First-principles data

When SrNiTeO₆ (space group P312, no. 149) is calculated with MS1 (remark: doubtful), the hole mass (harmonic mean over directions) is 3.993 m_e.
When Fe₂AsI (space group R3m, no. 160) (P = 1.5 GPa) is calculated with rev-vdW-DF2, the change in volume is -6.910 %.
We ran MACE-MPA-0 (machine-learned potential) on HfZrAg4 (space group Immm) and found that its bulk modulus is 105 GPa.
When YPdAs₂ (space group P4/nmm, no. 129) is calculated with PET-OMat-S (machine-learned potential), the bulk modulus is 86 GPa.
We ran DFT-PBEsol on CaAu₄As₂ (space group R-3m, no. 166) (same cell size and shape as CaAu₄Sb₂) and found that its density of states within about 0.2 eV of the Fermi level is 0.243 states/eV per atom.
When MgBi₂O₄ (space group C2/m, no. 12) (P = 6 GPa) is calculated with DFT-HSE06, the longest distance from O to its first shell of neighbours is 2.318 Å and the change in volume is -9.122 %.
We ran AM05 on Pt₂Tl₃ (space group P-3m1, no. 164) and found that its lowest optical phonon at the zone centre (negative if imaginary) is 59.98 cm⁻¹.
When B2 RuGa (space group Pm-3m, no. 221) (+1.5% equibiaxial strain in (001), other strain components zero) is calculated with DFT (LDA), the density of states within about 0.2 eV of the Fermi level is 0.935 states/eV per atom and the mean Fermi velocity is 4.700 10⁵ m/s.
We ran PBEsol+DMFT on VAs2 (space group I4/mmm) and found that its largest lasting moment of a d shell in the paramagnet is 0.339 μB, its largest instantaneous moment of a d shell is 1.932 μB and its mass enhancement of the quasiparticles is 1.295.
We ran SOGGA on NbCu₂Al (space group Fm-3m, no. 225) and found that its bulk modulus is 170 GPa.
We ran optB86b-vdW on C₉H₅F₃MoO₃ (space group P1, no. 1) (P = 2 GPa) and found that its computed band gap is 3.04 eV.
We ran vdW-DF3-opt1 on cadmium oxide (space group Fm-3m, no. 225) ((001) in-plane biaxial strain of -1%) and found that its density of states within about 0.2 eV of the Fermi level is 0.190 states/eV per atom and its mean Fermi velocity is 2.309 10⁵ m/s.
We ran DFT-HSE06 on monoclinic silver carbonate (+1.5% [100] uniaxial strain, lateral dimensions fixed) and found that its computed band gap is 1.91 eV. Experiment gives unstrained Ag2CO3 (monoclinic, P21/m) a band gap of 2.5 eV.
We ran DFT-HSE06 on Pb3SnMgTe5 (space group R3m) and found that its computed smallest direct gap is 0.901 eV.
When Ni3Au (space group P63/mmc) (on the lattice of Ni3In) is calculated with PBEsol+SOC, the net moment is 0.39 μB/atom. In the lab, unstrained Ni0.75Au0.25 (alloy, Fm-3m) shows a saturation moment per atom of 0.32 μB (quenched solid solution, from saturation magnetisation extrapolated to 0 K).
When InCu₇O₄ (space group C2/m, no. 12) is calculated with DFT-r2SCAN, the lattice constant a is 6.383 Å, the lattice constant b is 5.996 Å, the lattice constant c is 9.062 Å, the density is 6.064 g/cm³, the mean distance to the nearest neighbour is 1.890 Å and the β of the conventional cell is 100.0 °.
When SnGeSe₂ (space group R-3m, no. 166) (uniaxial strain ∥ [11-20]: +1%) is calculated with DFT-PBEsol, the computed band gap is 0.00 eV.
When ErPtSb (space group P4₂/mmc, no. 131) is calculated with PET-OMat-S (machine-learned potential), the energy relative to the F-43m order is 363.3 meV/atom.
We ran MACE-MPA-0 (machine-learned potential) on barium platinate (space group P6₃22, no. 182) and found that its volume is 18.0 Å³/atom.
We ran DFT-HSE06 on LaAgAuGa2 (space group P4/nmm) and found that its volume is 21.2 Å³/atom.
When NbW₆Al (space group R-3m, no. 166) is calculated with PET-OMat-S (machine-learned potential), the bulk modulus is 252 GPa.
We ran DFT-PBEsol on Fe₂ZnAl (space group I4/mmm, no. 139) (spin polarization neglected) and found that its computed band gap is 0.00 eV.
We ran DFT-PBEsol on Hg₉Li (space group Pmmm, no. 47) and found that its density of states within about 0.2 eV of the Fermi level is 0.262 states/eV per atom.
When MgLi₈ (space group I4/mmm, no. 139) is calculated with PET-OMAD-S (machine-learned potential) (remark: doubtful: it relaxed to a cell whose proportions differ from the given one's by over 8%), the bulk modulus is 16 GPa.